{"formula": "Y on Al's site in a stack of amorphous Al2O3 between TiN(001) electrodes with 5.2 more O per nm²", "case": "3.6 Å from the electrode's outer plane at interface 1, in the amorphous Al2O3, at a site bonded to 1 N + 5 O, 8.6×10¹³ per cm²", "xc": "LAK", "remark": "one site in one model; the defect moves or rebonds away from this site", "number of electrons the electrode gains from the defect, from Bader analysis": -0.15, "net Bader charge of the Y atom [e]": 2.31}